DFT results

r²SCAN run on Zr4CuAl (I422), (310) surface finished: work function Φ = 3.9 eV
r2SCAN+rVV10 run on monoclinic RbAu2Sb2(40-1) (C2/m, No. 12) finished: work function Φ = 3.7 eV
r2SCAN+rVV10 run on Nd3Pt2 (R-3), (11-20) surface finished: work function Φ = 2.9 eV
r2SCAN+rVV10 run on tetragonal YTaGeH(001) (P4/nmm, No. 129) finished: work function Φ = 4.1 eV
r²SCAN run on monoclinic Zr4BN2(20-1) (C2/m, No. 12) finished: work function Φ = 3.2 eV
r²SCAN run on hexagonal Sr3Ga5(0001) (P63/mmc, No. 194) finished: work function Φ = 2.7 eV
r²SCAN run on cubic Ti6AuSn(110) (Pm-3, No. 200) finished: work function Φ = 3.8 eV
r²SCAN run on NdMg5Ni (Cmcm), (001) surface, no spin finished: work function Φ = 3.4 eV
r2SCAN+rVV10 run on rhombohedral Sc6O(2-1-13) (R-3, No. 148) finished: work function Φ = 3.4 eV
r²SCAN run on Ba3Ag4Sn4 (Immm), (114) surface finished: work function Φ = 3.5 eV
r²SCAN run on tetragonal Zr4Cu3(110) (I4/mmm, No. 139) finished: work function Φ = 4.0 eV
r2SCAN+rVV10 run on Ba4InI3 (P2/c), (20-1) surface finished: work function Φ = 2.5 eV
r²SCAN run on tetragonal V4Ni5(301) (I4/mmm, No. 139), without spin polarization finished: work function Φ = 4.9 eV
PBEsol run on PtO (P42/mmc), (110) surface finished: work function Φ = 6.0 eV
r²SCAN run on Zr3Ga3Al (C2/m), (113) surface finished: work function Φ = 4.3 eV
r²SCAN run on Ti5Ge2Si2 (Cmce), (201) surface finished: work function Φ = 4.4 eV